Q: What does SevenNet-l3i5 (machine-learned potential) give for tetragonal Au<sub>5</sub>Ru<sub>4</sub> [I4/mmm, #139] (remark: without LO-TO splitting)?
A: The ω<sub>max</sub>(Γ) is 263 cm⁻¹.

Q: What does r2SCAN+D3(BJ)-ATM give for VSiC2 [P3m1] (remark: doubtful: it includes the strain energy of another functional's geometry)?
A: The formation enthalpy is -0.09 eV atom⁻¹.